Calculated properties

When Ca2Au4Ga3Sn in P-4m2 is calculated with DFT-r2SCAN, the Ca-site V_zz is 0.80 ×10²¹ V/m², the asymmetry parameter of the electric field gradient at Ca is 0.27, the magnitude of the Ca quadrupole coupling constant is 0.789 MHz, the max. NQR freq. (Ca) is 0.168 MHz, the Sn-site V_zz is -9.65 ×10²¹ V/m² and the asymmetry parameter of the electric field gradient at Sn is 0.00. We ran DFT-r2SCAN on RhPd6Cu in P4/mmm and found that its Rh-site V_zz is -1.47 ×10²¹ V/m², its asymmetry parameter of the electric field gradient at Rh is 0.00, its Cu-site V_zz is 0.85 ×10²¹ V/m², its asymmetry parameter of the electric field gradient at Cu is 0.00, its magnitude of the Cu quadrupole coupling constant is 4.54 MHz and its max. NQR freq. (Cu) is 2.27 MHz.